Within rev-vdW-DF2, the reaction Ru(CH2CHCH2)2(cod)* → Ru(CH2CHCH2)(cod)* + CH2CHCH2* on Ru(0001) precovered with 7.5 CO per nm² (1.59 nm² cell, cod: 1,5-cyclooctadiene) (remark: this method missed its lab check on clean surfaces' barriers; the barrier may be too high, as the path starts above the reactants' lowest state; the saddle has no imaginary mode on a rigid slab; a lower path may have been missed; the saddle is mainly another motion than the bond's breaking) is found to have an activation barrier relative to the adsorbed reactant of 0.74 eV.

Within r²SCAN+rVV10//rev-vdW-DF2, the reaction CH3C(CH3)C(CH3)CH3* → CH3C(CH2)C(CH3)CH3* + H* on Al/Ru-terminated RuAl(110) (remark: the same calculation in rev-vdW-DF2 missed its lab check; the slab's lower magnetic state isn't used) is found to have an activation barrier relative to the adsorbed reactant of 0.35 eV and an apparent activation barrier, referenced to the gas-phase reactant of -1.01 eV.

Within optB88-vdW//rev-vdW-DF2, MoO₂Br₂_ads → MoOBr₂_ads + O_ads on silicon-terminated Mo₅Si₃(110) (remark: the same calculation in rev-vdW-DF2 missed its lab check; it probably has a faster way to split) is found to have an activation barrier relative to the adsorbed reactant of 0.39 eV and an apparent activation barrier, referenced to the gas-phase reactant of -2.45 eV.

Within optB88-vdW//rev-vdW-DF2, the reaction Ir(MeCp)(chd)* → Ir(chd)* + (MeCp)* on Ir(211) precovered with 7.7 NH per nm² (1.82 nm² cell, chd: 1,3-cyclohexadiene) (remark: the same calculation in rev-vdW-DF2 missed its lab check on clean surfaces' barriers; an adsorbate's ring lies on the surface, and has nearly left its metal; the barrier may be far too high, as the path may not begin at the reactant's lowest pose) is found to have an activation barrier relative to the adsorbed reactant of 0.79 eV.

Rh(CH₂CHCH₂)₃* → Rh(CH₂CHCH₂)₂* + CH₂CHCH₂* on CO-precovered Rh(111) (7.6 CO/nm²) (supercell area of 1.57 nm²) was studied in rev-vdW-DF2 (remark: this method missed its lab check on clean surfaces' barriers; an adsorbed state may be short-lived; the path may rise further; only an estimate, as no saddle converged), where its activation barrier relative to the adsorbed reactant equals 0.35 eV.

Within r²SCAN+rVV10//rev-vdW-DF2, the splitting of CH₃N(CH₃)CH₂CH* into N(CH₃)₂* and CH₂CH* on the (010) face of NiSi terminated by nickel and silicon (b the shortest axis, c the longest) (remark: the same calculation in rev-vdW-DF2 missed its lab check) is found to have an activation barrier relative to the adsorbed reactant of 0.95 eV.

the dissociation step *(CH₃)₂NNH₂ → *N(CH₃)₂ + *NH₂ on O/Mo(110) with 10.7 O atoms per nm² already on the surface (supercell area of 1.12 nm²) was studied in RPBE//rev-vdW-DF2 (remark: the layer rearranges into a higher form than its reference, and a lower one may exist; the layer has a lower arrangement that the search missed), where its activation barrier relative to the adsorbed reactant equals 0.83 eV.

the reaction Ti(CH3)2Cp2* → Ti(CH2)(CH3)Cp2* + H* on Si-terminated C54-TiSi2(111) precovered with 2.8 (Cp) per nm² (supercell area of 1.82 nm²) was studied in optB88-vdW//rev-vdW-DF2 (remark: the same calculation in rev-vdW-DF2 missed its lab check on clean surfaces' barriers; the layer rearranges into a higher form than its reference, and a lower one may exist), where its activation barrier relative to the adsorbed reactant equals 1.07 eV and its transition-state destabilisation relative to the clean surface, both energies referenced to the gas (positive = less stable) equals 0.29 eV.